Formula & Space group & Functional & Result \\
\hline
C3H6N8Na2O4 & P-1 & r²SCAN+rVV10 & 2p-projected electron count per C site in the occupied bands 2.4; DOS-weighted average of E − E$_{VBM}$ over occupied C 2p states -5.54 eV; 2p-projected electron count per O site in the occupied bands 5.0; DOS-weighted average of E − E$_{VBM}$ over occupied O 2p states -2.98 eV; 2p-projected electron count per N site in the occupied bands 3.3; DOS-weighted average of E − E$_{VBM}$ over occupied N 2p states -3.15 eV \\
CaH$_{8}$Mg$_{2}$Os & P$\bar{3}$m1 & DFT (r2SCAN) & 5d-projected electron count per Os site in the occupied bands 7.7; DOS-weighted average of E − E$_{VBM}$ over occupied Os 5d states -1.76 eV; 1s-projected electron count per H site in the occupied bands 1.4; DOS-weighted average of E − E$_{VBM}$ over occupied H 1s states -3.13 eV \\
CuS$_{4}$ScTi & Imma & DFT (r2SCAN) & 3d-projected electron count per Cu site in the occupied bands 9.7; mean energy of the filled copper 3d states measured from the Fermi level -2.02 eV; 3d-projected electron count per Sc site in the occupied bands 1.7; 3d-projected electron count per Ti site in the occupied bands 2.6; mean energy of the filled titanium 3d states measured from the Fermi level -3.33 eV; 3p-projected electron count per S site in the occupied bands 4.8 \\
Ag$_{2}$AuSr$_{6}$ & P2$_{1}$/c & DFT (r2SCAN) & 4d-projected electron count per Ag site in the occupied bands 9.9; mean energy of the filled silver 4d states measured from the Fermi level -4.91 eV; 5d-projected electron count per Au site in the occupied bands 9.9; mean energy of the filled gold 5d states measured from the Fermi level -5.07 eV \\
ordered Ba$_{0.25}$Sr$_{0.5}$Ca$_{0.25}$ & F$\bar{4}$3m & DFT (r2SCAN) & 5p-projected electron count per Ba site in the occupied bands 6.0; mean energy of the filled barium 5p states measured from the Fermi level -14.57 eV \\
GaGeMg$_{2}$Sr & I4mm & DFT (r2SCAN) & 4s-projected electron count per Ga site in the occupied bands 1.5; mean energy of the filled gallium 4s states measured from the Fermi level -6.37 eV; 4p-projected electron count per Ga site in the occupied bands 3.3; mean energy of the filled gallium 4p states measured from the Fermi level -2.02 eV; 4s-projected electron count per Ge site in the occupied bands 1.6; mean energy of the filled germanium 4s states measured from the Fermi level -8.60 eV \\
GdMn3V4O12 & R-3 & r²SCAN+U & 3d-projected electron count per V site in the occupied bands 3.1; DOS-weighted average of E − E$_{VBM}$ over occupied V 3d states -2.93 eV; 2p-projected electron count per O site in the occupied bands 5.0; DOS-weighted average of E − E$_{VBM}$ over occupied O 2p states -4.71 eV \\
CNSbTi$_{3}$ & P$\bar{3}$m1 & DFT (r2SCAN) & 5p-projected electron count per Sb site in the occupied bands 3.4; mean energy of the filled antimony 5p states measured from the Fermi level -4.20 eV; 2p-projected electron count per N site in the occupied bands 4.2; mean energy of the filled nitrogen 2p states measured from the Fermi level -5.59 eV \\
Hf3NbAl8 & R3m & DFT (r2SCAN) & 5d-projected electron count per Hf site in the occupied bands 3.2; mean energy of the filled hafnium 5d states measured from the Fermi level -2.23 eV; 4d-projected electron count per Nb site in the occupied bands 4.4; mean energy of the filled niobium 4d states measured from the Fermi level -2.07 eV; 3p-projected electron count per Al site in the occupied bands 2.3; mean energy of the filled aluminum 3p states measured from the Fermi level -4.33 eV \\
N$_{4}$PtTi$_{6}$ & Cmcm & DFT (r2SCAN) & 5d-projected electron count per Pt site in the occupied bands 8.8; mean energy of the filled platinum 5d states measured from the Fermi level -4.39 eV; 3d-projected electron count per Ti site in the occupied bands 2.6; mean energy of the filled titanium 3d states measured from the Fermi level -3.09 eV; 2p-projected electron count per N site in the occupied bands 4.2; mean energy of the filled nitrogen 2p states measured from the Fermi level -5.42 eV \\
CrPd9Te2 & P4/mmm & DFT (r2SCAN) & 5p-projected electron count per Te site in the occupied bands 3.8; mean energy of the filled tellurium 5p states measured from the Fermi level -5.40 eV \\
Ac$_{3}$Ni$_{2}$O$_{9}$Sc & P$\bar{3}$m1 & r²SCAN+U & 5f-projected electron count per Ac site in the occupied bands 0.4; mean energy of the filled actinium 5f states measured from the Fermi level -2.70 eV; 2p-projected electron count per O site in the occupied bands 4.8; mean energy of the filled oxygen 2p states measured from the Fermi level -2.67 eV \\
ScIrPtZn & Pmmm & DFT (r2SCAN) & 3d-projected electron count per Sc site in the occupied bands 2.0; mean energy of the filled scandium 3d states measured from the Fermi level -3.34 eV; 5d-projected electron count per Ir site in the occupied bands 8.3; mean energy of the filled iridium 5d states measured from the Fermi level -2.73 eV; 5d-projected electron count per Pt site in the occupied bands 9.1; mean energy of the filled platinum 5d states measured from the Fermi level -3.86 eV \\
B$_{4}$Co$_{11}$Nd$_{3}$ & P6/mmm & DFT (r2SCAN) & 5d-projected electron count per Nd site in the occupied bands 2.5; mean energy of the filled neodymium 5d states measured from the Fermi level -2.87 eV; 3d-projected electron count per Co site in the occupied bands 7.8; mean energy of the filled cobalt 3d states measured from the Fermi level -2.36 eV; 2p-projected electron count per B site in the occupied bands 2.6; mean energy of the filled boron 2p states measured from the Fermi level -3.89 eV \\
MnRh$_{4}$Sn$_{3}$Sr$_{2}$ & P$\bar{4}$m2 & DFT (r2SCAN) & 3d-projected electron count per Mn site in the occupied bands 5.5; mean energy of the filled manganese 3d states measured from the Fermi level -3.14 eV; 4d-projected electron count per Rh site in the occupied bands 8.6; mean energy of the filled rhodium 4d states measured from the Fermi level -2.34 eV; 5s-projected electron count per Sn site in the occupied bands 1.5; mean energy of the filled tin 5s states measured from the Fermi level -7.90 eV \\
AgAsO3 & C2/c & DFT (r2SCAN) & 4d-projected electron count per Ag site in the occupied bands 9.9; DOS-weighted average of E − E$_{VBM}$ over occupied Ag 4d states -1.36 eV; 4s-projected electron count per As site in the occupied bands 0.6; DOS-weighted average of E − E$_{VBM}$ over occupied As 4s states -10.06 eV; 4p-projected electron count per As site in the occupied bands 1.2; DOS-weighted average of E − E$_{VBM}$ over occupied As 4p states -6.15 eV \\